First-principles data

DFT (LDA) predicts that the (010) ordered NbAs<sub>0.5</sub>P<sub>0.5</sub> surface (#44) (6.9 Å slab) (remark: doubtful: it includes the strain energy of another functional's geometry) has a surface energy of 2.75 J/m2.
HSE06@PBE gives the (100) rutile germania surface (#136) (11.2 Å slab) a computed electronic band gap of 3.44 eV. Measurements on bulk GeO2 (rutile, P42/mnm) find an optical gap of 5.35 eV (direct-allowed transition).
DFT-PBEsol gives O substituting for N in Ga2NP (R3m) (1 in 7) a density of states N(E) averaged over approximately E<sub>F</sub> ± 0.4 eV of 0.106 states/eV per atom.
DFT (LDA) predicts that the (001) Al<sub>2</sub>Cu surface (#10) (19.7 Å slab) has a computed electronic band gap of 0.00 eV. Measurements on bulk Al2Cu (Al2Cu type, I4/mcm) find a band gap of 0 eV (a metal, no gap).
r²SCAN+D3(BJ) gives an isolated sheet of 1T-titanium ditelluride (1 ML) a density of states N(E) averaged over approximately E<sub>F</sub> ± 0.2 eV of 0.414 states/eV per atom.
r²SCAN+SOC predicts that ordered Ta<sub>0.75</sub>Nb<sub>0.25</sub>S<sub>2</sub> (#164) has a computed electronic band gap of 0.00 eV.
DFT (r2SCAN) gives ordered Sc<sub>0.6</sub>Al<sub>0.4</sub>N (#71) a polycrystalline shear modulus in the Voigt-Reuss-Hill approximation of 164.0 GPa, a Young's modulus (Voigt–Reuss–Hill average) of 397.7 GPa, a Hill-averaged Poisson ratio of 0.213, a longitudinal sound speed in the polycrystalline material of 10.31 km s⁻¹, a transverse elastic wave velocity in the polycrystal of 6.232 km s⁻¹ and a Debye characteristic temperature from elastic data of 946.4 K.
DFT-PBE gives the (001) ZrTi<sub>2</sub>N<sub>3</sub> surface (#71) (4.6 Å slab) a surface energy of 2.88 J/m2.